Simulation summary

1. HfTi₄S₈ (R-3m): HSE06 largest absolute integrated magnetization in any Ti atomic sphere 0.63 Bohr magnetons
2. Tl2PbPuF8 (Pmmm): r2SCAN shifted to the HSE06 gap n_∞ 1.77, optical dielectric constant 3.15, 589 nm refractive index 1.82, optical anisotropy Δn in the long-wavelength limit 0.013, birefringence at 589 nm 0.009, threshold energy for direct absorption of 1 per micrometer 2.84 eV